W [Im-3m], relaxed [100] tensile loading at a fixed hydrostatic pressure of −2 GPa, stress and strain measured from equilibrium at that pressure by r²SCAN -> length of the most stretched W–W bond at 0% tensile strain 3.174 Å, length of the most stretched W–W bond at 1% tensile strain 3.205 Å, length of the most stretched W–W bond at 2.5% tensile strain 3.253 Å, length of the most stretched W–W bond at 5% tensile strain 3.332 Å, length of the most stretched W–W bond at 7.5% tensile strain 3.412 Å, length of the most stretched W–W bond at 10% tensile strain 3.491 Å